Q: What does hybrid DFT (HSE06) give for the ordered Cd<sub>0.25</sub>Zn<sub>0.75</sub>S(11-20) surface in R3m (film thickness 3.9 Å)?
A: The surface energy is 0.31 J/m².

Q: What does DFT-PBEsol give for a (110) film of RhPdZnGa (about 8 Å thick, with Al for the outermost Ga)?
A: The mean distance to the nearest neighbour is 2.550 Å, the height between the outermost atoms is 6.750 Å and the distance from a replaced site to the nearest atom of the rest of the film is 2.580 Å.